DFT results

1. AuAl(101̄) surface Al vacancy (P21/m, Al/Au-terminated), ideal truncation of the bulk, most favorable termination, lattice angle β = 92°: PBEsol (remark: the same calculation in r2SCAN missed its lab check on pure metals' adatoms; a lower path may exist; a lower form of the defect may exist; may depend on the cell's size; this ideal face wouldn't be stable in equilibrium) migration barrier parallel to [010] 0.32 eV, sum of formation and migration energies for diffusion along [010], stoichiometric composition at 300 °C 1.15 eV, Em⊥, migration barrier perpendicular to the [010] direction 1.13 eV, activation energy for diffusion perpendicular to [010] (formation + migration), stoichiometric crystal at 300 °C 1.96 eV